Computed values

Sr₃SbBr₃ (Pm3̄m) / PBEsol / calculated bandgap energy 1.38 eV